Computed values

| Compound | Symmetry | System | Functional | Remark | Result |
|---|---|---|---|---|---|
| Hf$_{4}$NO | #14 | (001) facet, 14.0 Å thick layer | mBEEF | - | work function 3.83 eV |
| L21 NbCo$_{2}$Al | - | (110) facet, 6.3 Å thick layer | HSE06 hybrid DFT | - | computed band gap 0.00 eV |
| Mn2Ga5 | P4/mbm | (100) surface, 4.3 Å film | DFT-LDA | doubtful: it includes the strain energy of another functional's geometry | surface energy 1.56 J/m2 |
| anti-CdCl2-type Cs2O | R-3m | (11-20) surface, 10.3 Å film | DFT-LDA | - | ionization energy 2.56 eV |